Simulation summary

crystal & space group & method & result \\
\hline
CsBa$_{2}$Fe$_{2}$F$_{11}$ & I4/mmm & r²SCAN+U shifted to the HSE06 gap & n$_{∞}$ 1.51; high-frequency dielectric constant 2.28; RI at 589 nm 1.52; long-wavelength birefringence 0.003; birefringence (λ = 589 nm) 0.002; V-number 57 \\
SrGd2O4 & Pnma & r²SCAN shifted to the HSE06 gap & n$_{∞}$ 1.97; high-frequency dielectric constant 3.89; RI at 589 nm 2.01; long-wavelength birefringence 0.039; birefringence (λ = 589 nm) 0.042; V-number 40 \\
Ca3SiO & Pnma & r²SCAN shifted to the HSE06 gap & n$_{∞}$ 3.52; high-frequency dielectric constant 12.4; RI at 589 nm 3.30; long-wavelength birefringence 0.010; birefringence (λ = 589 nm) 0.028; photon energy at which the direct absorption coefficient reaches 1 μm⁻¹ 0.62 eV \\
KRa$_{2}$IO$_{6}$ & Fm-3m & r²SCAN shifted to the HSE06 gap & n$_{∞}$ 1.83; high-frequency dielectric constant 3.36; RI at 589 nm 1.86; V-number 51; photon energy at which the direct absorption coefficient reaches 1 μm⁻¹ 5.55 eV; theoretical onset energy in excess of the band gap E$_{g}$ 0.86 eV \\
SrBiCuOSe2 & P21/m & r²SCAN shifted to the HSE06 gap & n$_{∞}$ 2.92; high-frequency dielectric constant 8.54; RI at 589 nm 3.43; long-wavelength birefringence 0.754; birefringence (λ = 589 nm) 1.352; photon energy at which the direct absorption coefficient reaches 1 μm⁻¹ 2.00 eV \\
K$_{2}$Ba(CO$_{3}$)$_{2}$ & R-3m & r²SCAN shifted to the HSE06 gap & n$_{∞}$ 1.56; high-frequency dielectric constant 2.45; RI at 589 nm 1.58; long-wavelength birefringence 0.112; birefringence (λ = 589 nm) 0.118; V-number 62 \\
C$_{10}$H$_{15}$N$_{5}$O$_{2}$ & P-1 & r²SCAN+rVV10 shifted to the HSE06 gap & n$_{∞}$ 1.69; high-frequency dielectric constant 2.86; RI at 589 nm 1.73; long-wavelength birefringence 0.309; birefringence (λ = 589 nm) 0.357; V-number 27 \\
WMoTe2Se2 & P3m1 & r²SCAN shifted to the HSE06 gap + SOC & n$_{∞}$ 3.79; high-frequency dielectric constant 14.4; RI at 589 nm 4.40; long-wavelength birefringence 0.807; birefringence (λ = 589 nm) 0.989; photon energy at which the direct absorption coefficient reaches 1 μm⁻¹ 1.28 eV \\